{"formula": "Si(111) with a full layer of H, one on each top Si atom", "case": "etch step (*Si)3SiH + NH3(g) → (*Si)2SiH(NH2) + *SiH (NH3 breaking the Si-Si back bond), cell area 1.15 nm²", "xc": "transition-state theory on rev-vdW-DF2//r2SCAN+rVV10", "remark": "r2SCAN+rVV10 missed its lab check on barriers", "common logarithm of the reaction frequency per free site in s⁻¹ at 25 °C, gas supplied at 1 Torr": -24.0, "common logarithm of the reaction frequency per free site in s⁻¹ at 250 °C, gas supplied at 1 Torr": -12.7, "common logarithm of the reaction frequency per free site in s⁻¹ at 600 °C, gas supplied at 1 Torr": -6.5, "log10 of the unimolecular rate constant in s⁻¹ at 25 °C, adsorbed state to transition state": -17.1}
{"formula": "α-cristobalite SiO2(101) with 4.9 single Si-OH groups per nm²", "case": "etch step (*CH2)(*O)2SiF + HF(g) → (*O)2SiF2 + *CH3 (HF breaking the Si-C back bond; CH2 in place of one of the site's O neighbours), cell area 1.63 nm²", "xc": "transition-state theory on ωB97M-V//r2SCAN+rVV10", "remark": "r2SCAN+rVV10 missed its lab check on barriers", "common logarithm of the reaction frequency per free site in s⁻¹ at 25 °C, gas supplied at 1 Torr": -27.5, "common logarithm of the reaction frequency per free site in s⁻¹ at 250 °C, gas supplied at 1 Torr": -14.7, "common logarithm of the reaction frequency per free site in s⁻¹ at 600 °C, gas supplied at 1 Torr": -7.8, "log10 of the unimolecular rate constant in s⁻¹ at 25 °C, adsorbed state to transition state": -27.3, "log10 of the unimolecular rate constant in s⁻¹ at 250 °C, adsorbed state to transition state": -10.1, "log10 of the unimolecular rate constant in s⁻¹ at 600 °C, adsorbed state to transition state": -1.0}
{"formula": "fluorinated α-Al2O3 (0001) surface with an F coverage of 15.3 nm⁻²", "case": "ligand transfer F* + BCl3 → Cl* + BFCl2, which hands Cl to a top Al atom (originally bonded to 3 O and 3 F), cell area 1.37 nm²", "xc": "transition-state theory on rev-vdW-DF2//r2SCAN+rVV10", "remark": "r2SCAN+rVV10 missed its lab check on barriers; a surface atom is also pulled from its site", "common logarithm of the reaction frequency per free site in s⁻¹ at 150 °C, gas supplied at 1 Torr": -26.9, "common logarithm of the reaction frequency per free site in s⁻¹ at 250 °C, gas supplied at 1 Torr": -21.4, "common logarithm of the reaction frequency per free site in s⁻¹ at 350 °C, gas supplied at 1 Torr": -17.6, "log10 of the unimolecular rate constant in s⁻¹ at 150 °C, adsorbed state to transition state": -18.8, "log10 of the unimolecular rate constant in s⁻¹ at 250 °C, adsorbed state to transition state": -12.9, "log10 of the unimolecular rate constant in s⁻¹ at 350 °C, adsorbed state to transition state": -8.9}
{"formula": "H-terminated Si(001)-(2×1) except at the reaction site", "case": "reaction SiH3CH3(g) → SiH3* + CH3* (dissociative adsorption) at the two atoms of one dimer (bare Ge and bare Ge), surface supercell of 2.36 nm²", "xc": "transition-state theory on RPBE//r2SCAN+rVV10", "remark": "r2SCAN+rVV10 missed its lab check on barriers", "log10 of the number of barrier crossings per second per free site from the gas at 1 Torr, 400 °C": -11.5, "log10 of the number of barrier crossings per second per free site from the gas at 1 Torr, 600 °C": -8.3, "log10 of the number of barrier crossings per second per free site from the gas at 1 Torr, 800 °C": -6.3, "log10 of the number of barrier crossings per second per free site from the gas at 1 Torr, 1000 °C": -4.9}
{"formula": "β-Si3N4(0001) with 6.0 surface NH2 and 6.0 surface NH species per square nanometre", "case": "reaction N-WCl4* + NH3 → N-WCl3(NH2)* + HCl (co-reactant's ligand exchange; following N-H* + WCl5 → N-WCl4* + HCl; the grafted W is bonded to one N of the surface; one surface proton has also moved), surface supercell of 1.50 nm²", "xc": "transition-state theory on RPBE//r2SCAN+rVV10", "remark": "r2SCAN+rVV10 missed its lab check on barriers; the products lie above the transition state", "log10 of the number of barrier crossings per second per free site from the gas at 1 Torr, 100 °C": -7.1, "log10 of the number of barrier crossings per second per free site from the gas at 1 Torr, 200 °C": -5.2, "log10 of the number of barrier crossings per second per free site from the gas at 1 Torr, 300 °C": -4.0, "log10 of the number of barrier crossings per second per free site from the gas at 1 Torr, 400 °C": -3.2, "log10 of the rate coefficient in s⁻¹ for crossing the barrier out of the adsorbed state at 100 °C": -0.9, "log10 of the rate coefficient in s⁻¹ for crossing the barrier out of the adsorbed state at 200 °C": 1.8}
{"formula": "H-passivated Ge(110)", "case": "reaction PH3(g) + H* → PH2* + H2(g) (exchange with a surface group; the two bonds swap partners) at a surface Ge atom, surface supercell of 1.36 nm²", "xc": "transition-state theory on RPBE//r2SCAN+rVV10", "remark": "not checked against measurements", "log10 of the number of barrier crossings per second per free site from the gas at 1 Torr, 300 °C": -17.0, "log10 of the number of barrier crossings per second per free site from the gas at 1 Torr, 400 °C": -14.0, "log10 of the number of barrier crossings per second per free site from the gas at 1 Torr, 500 °C": -11.7}